DFT results

CaRu₂As₂ in I4/mmm, at the r2SCAN equilibrium geometry by r2SCAN + Boltzmann transport with a constant relaxation time (remark: this method missed its lab check on Hall coefficients for a constant mean free path) => ordinary low-field Hall coefficient R_H for B ∥ a at 295 K (negative for electrons) 3.96 ×10⁻¹⁰ m³/C, low-field ordinary Hall coefficient R_H at 295 K for B ∥ c -1.93 ×10⁻¹⁰ m³/C, ordinary R_H at 295 K (low-field limit, directional average, negative if electron-like) 2.00 ×10⁻¹⁰ m³/C